Crystal	Symmetry	System	Theory	Result
cubic Cu	#225	substitutional-interstitial Mo-H pair (Mo on the Cu site), cell with 108 lattice sites, defect–defect distance 4.04 Å, 1 bridging host atom, H 6-fold coordinated to Cu	r2SCAN meta-GGA	change in total relaxation volume on association of the two defects 0.3 Å3; maximum displacement d_max of the host atoms 0.06 Å; q_Bader(Mo) 0.55 e; minimum Mo-Cu distance 2.56 Å; distance of the molybdenum atom from its nominal lattice position 0.02 Å; q_Bader(H) -0.29 e
cubic Al	#225	pair of H atoms occupying interstitial sites, supercell: 108 sites, separation: 1.99 Å, shared host neighbors: 2, Al neighbors of each H: 4	r2SCAN meta-GGA	change in total relaxation volume on association of the two defects -0.2 Å3; maximum displacement d_max of the host atoms 0.19 Å; q_Bader(H) -1.12 e; minimum H-Al distance 1.84 Å
Mo	Im-3m	Ti-Ti pair (Ti on Mo's site), 108-site supercell, 3.14 Å apart, on lattice sites 3.15 Å apart, sharing 4 host neighbours	r2SCAN meta-GGA	change in total relaxation volume on association of the two defects 0.2 Å3; maximum displacement d_max of the host atoms 0.03 Å; q_Bader(Ti) 1.20 e; minimum Ti-Mo distance 2.75 Å; distance of the titanium atom from its nominal lattice position 0.01 Å
tetragonal CuAl₂	#140	substitutional-interstitial Ti-H pair (Ti on the Al site), θ phase structure, 96-site supercell, 1.83 Å apart, sharing 3 host neighbours, H beside 3 Al	r2SCAN meta-GGA	change in total relaxation volume on association of the two defects -3.3 Å3; maximum displacement d_max of the host atoms 0.30 Å; q_Bader(Ti) 1.20 e; minimum Ti-Cu distance 2.68 Å; distance of the titanium atom from its nominal lattice position 0.27 Å; q_Bader(H) -1.11 e
cubic Ir	#225	substitutional-interstitial Al-N pair (Al on the Ir site), 108-site supercell, pair distance 1.79 Å, no shared host neighbors, N coordinated to 3 Ir	r2SCAN meta-GGA	change in total relaxation volume on association of the two defects -1.8 Å3; maximum displacement d_max of the host atoms 0.19 Å; q_Bader(Al) 2.29 e; minimum Al-Ir distance 2.50 Å; distance of the aluminum atom from its nominal lattice position 0.33 Å; q_Bader(N) -1.16 e
hexagonal Ru	#194	substitutional-interstitial Al-C pair (Al on the Ru site), cell with 96 lattice sites, defect–defect distance 4.51 Å, 1 bridging host atom, C 6-fold coordinated to Ru	r2SCAN meta-GGA	change in total relaxation volume on association of the two defects -0.3 Å3; maximum displacement d_max of the host atoms 0.12 Å; q_Bader(Al) 2.02 e; minimum Al-Ru distance 2.60 Å; distance of the aluminum atom from its nominal lattice position 0.06 Å; q_Bader(C) -0.83 e